Crystal, Space group, Theory, Remark, "Energy of mixing ΔE_mix (reference states: SnGe₂Si₂ and SnC₂Si₂, both in space group Cm) [meV/atom]"
Sn₂Ge₃CSi₄, Cm, MACE-MPA-0 (machine-learned potential), doubtful: the cell and its end members may not have kept one structure, 105.8